Simulation summary

Task: estimate the RPBE//rev-vdW-DF2 result for Ni2P (P-62m) (remark: not checked against measurements).
Answer: enthalpy of formation at 298 K from solid Ni and black phosphorus (harmonic approximation) -0.463 eV/atom

Task: estimate the r²SCAN+rVV10//rev-vdW-DF2 result for Al(C₂H₅)F₂ on Al/Rh-terminated RhAl(110) (remark: the same calculation in rev-vdW-DF2 missed its lab check).
Answer: adsorption energy E_ads (negative = bound) -2.20 eV and formation energy taking Al(s), CH₄(g), HF(g) and H₂(g) as the reference states -3.32 eV

Q: What does HSE06 hybrid DFT give for tetragonal (P42/nmc) ZrO₂:Cd with Cd at a cation-site fraction of 9.38% and compensating V_O at an O-site fraction of 4.69% (stress-free, one quasi-random Zr29Cd3O61 cell) (remark: not checked against measurements; the tetragonal cell is distorted, and is tetragonal only on average)?
A: The mean electronic dielectric constant is 4.64.

Q: What does ωB97M-V/SMD//B3LYP-D4 give for the aqueous reaction Cl2 + Si(OH)(SiH3)3 → SiCl(OH)(SiH3)2 + SiH3Cl (undissociated molecules at 1 mol/L in pure water, no explicit solvent) (remark: checked against only a few measurements)?
A: The Gibbs free energy of reaction at 25 °C is -377.8 kJ mol⁻¹ and the ΔE_elec of reaction is -379.5 kJ mol⁻¹.